Computed values

Within DFT (r2SCAN), a Hg substitutional on In (Hg_{In}) (site 2 of 2) in Rb4In2S5 [No. 2] (1 in 8) is found to have an energy of substitution of 2.85 eV.

Within PET-OMAD-S (machine-learned potential), a Bi substitutional on Te (Bi_{Te}) (site 3 of 4) in Mg3Cd3S2Te4 [No. 1] (1 in 12) is found to have an energy of substitution of 1.87 eV.

Within hybrid DFT (HSE06), the (0001) face of Ba3AlN3 [No. 176] (11.1 Å film) is found to have a theoretical Eg of 1.36 eV.

A Bi substitutional on Sb (Bi_{Sb}) (site 2 of 2) in CaSb [No. 189] (1 in 18) was studied in DFT (r2SCAN), where its energy of substitution equals 0.35 eV.

The (1 0 0) face of copper germanium sulfide (Cu2GeS3) [No. 44] (3.7 Å film) was studied in hybrid DFT (HSE06), where its E_vac − E_CBM equals 3.72 eV.

A neutral Hf monovacancy (V_{Hf}) in HfSe5 [No. 63] (36-atom cell, Hf-rich) was studied in rev-vdW-DF2 (remark: doubtful), where its defect formation enthalpy ΔHf equals 5.99 eV.

Within DFT (r2SCAN), a (001) film of thulium (Tm) (about 8 Å thick) (remark: doubtful: the cell isn't fully relaxed) is found to have an E_vac − EF of 2.63 eV.

Within SCAN+rVV10, the (1 0 0) face of FePt2Ga [No. 139] (7.8 Å film) is found to have a D(E) averaged from about 0.2 eV below to about 0.2 eV above EF of 0.590 states/eV per atom and a maximum local spin moment of 3.336 Bohr magnetons.